RbTl2CdF5 (Immm) was studied in r²SCAN + spin-orbit coupling, where its spin-splitting energy ΔE (VB) equals 0.00 meV, its valence-band spin-splitting coefficient α equals 0.00 eV Å, its conduction-band spin splitting Δ_c equals 0.00 meV and its spin-splitting coefficient α for conduction electrons equals 0.00 eV Å.

Within r²SCAN + spin-orbit coupling, CsInP (C2/m) is found to have a spin-splitting energy ΔE (VB) of 0.00 meV, a valence-band spin-splitting coefficient α of 0.00 eV Å, a conduction-band spin splitting Δ_c of 0.00 meV and a spin-splitting coefficient α for conduction electrons of 0.00 eV Å.

Hf2CoRhSb2 (Pm) was studied in r²SCAN + spin-orbit coupling, where its spin-splitting energy ΔE (VB) equals 5 meV, its valence-band spin-splitting coefficient α equals 0.08 eV Å, its conduction-band spin splitting Δ_c equals 0.00 meV and its spin-splitting coefficient α for conduction electrons equals 0.05 eV Å.

Within r²SCAN + spin-orbit coupling, RaGeN₂ (Cmce) is found to have a spin-splitting energy ΔE (VB) of 0.00 meV, a valence-band spin-splitting coefficient α of 0.00 eV Å, a conduction-band spin splitting Δ_c of 0.00 meV and a spin-splitting coefficient α for conduction electrons of 0.00 eV Å.

Pb₃Se₂S (Immm) was studied in r²SCAN + spin-orbit coupling, where its spin-splitting energy ΔE (VB) equals 0.00 meV, its valence-band spin-splitting coefficient α equals 0.00 eV Å, its conduction-band spin splitting Δ_c equals 0.00 meV and its spin-splitting coefficient α for conduction electrons equals 0.00 eV Å.

Within r²SCAN + spin-orbit coupling, α-quartz GeO₂ is found to have a spin-splitting energy ΔE (VB) of 0.00 meV and a conduction-band spin splitting Δ_c of 0.00 meV.

C₁₅H₁₉NO₄ (P-1) was studied in r²SCAN + spin-orbit coupling, where its spin-splitting energy ΔE (VB) equals 0.00 meV, its valence-band spin-splitting coefficient α equals 0.00 eV Å, its conduction-band spin splitting Δ_c equals 0.00 meV and its spin-splitting coefficient α for conduction electrons equals 0.00 eV Å.

K₃La(AsO₄)₂ (P2₁) was studied in r²SCAN + spin-orbit coupling, where its spin-splitting energy ΔE (VB) equals 1 meV and its conduction-band spin splitting Δ_c equals 0.00 meV.

Within r²SCAN + spin-orbit coupling, Sb₂OSe₂ (Cmc2₁) is found to have a spin-splitting energy ΔE (VB) of 49 meV and a conduction-band spin splitting Δ_c of 300 meV.

Within r²SCAN + spin-orbit coupling, CaSiSe₃ (P2₁/c) is found to have a spin-splitting energy ΔE (VB) of 0.00 meV, a valence-band spin-splitting coefficient α of 0.00 eV Å, a conduction-band spin splitting Δ_c of 0.00 meV and a spin-splitting coefficient α for conduction electrons of 0.00 eV Å.

Within r²SCAN + spin-orbit coupling, BaSn₂O₃ (C2) is found to have a spin-splitting energy ΔE (VB) of 7 meV and a conduction-band spin splitting Δ_c of 43 meV.

TlGeF₅ (C2/c) was studied in r²SCAN + spin-orbit coupling, where its spin-splitting energy ΔE (VB) equals 0.00 meV, its valence-band spin-splitting coefficient α equals 0.00 eV Å, its conduction-band spin splitting Δ_c equals 0.00 meV and its spin-splitting coefficient α for conduction electrons equals 0.00 eV Å.

Ba₂ZnS₂F₂ (P-4m2) was studied in r²SCAN + spin-orbit coupling, where its spin-splitting energy ΔE (VB) equals 0.00 meV and its conduction-band spin splitting Δ_c equals 0.00 meV.

KAlH₄ (Pnma) was studied in r²SCAN + spin-orbit coupling, where its spin-splitting energy ΔE (VB) equals 0.00 meV, its valence-band spin-splitting coefficient α equals 0.00 eV Å, its conduction-band spin splitting Δ_c equals 0.00 meV and its spin-splitting coefficient α for conduction electrons equals 0.00 eV Å.

Within r²SCAN + spin-orbit coupling, RhF3 (Pnma) is found to have a spin-splitting energy ΔE (VB) of 0.00 meV, a valence-band spin-splitting coefficient α of 0.00 eV Å, a conduction-band spin splitting Δ_c of 0.00 meV and a spin-splitting coefficient α for conduction electrons of 0.00 eV Å.

Fr2HCl (R-3m) was studied in r²SCAN + spin-orbit coupling, where its spin-splitting energy ΔE (VB) equals 0.00 meV, its valence-band spin-splitting coefficient α equals 0.00 eV Å, its conduction-band spin splitting Δ_c equals 0.00 meV and its spin-splitting coefficient α for conduction electrons equals 0.00 eV Å.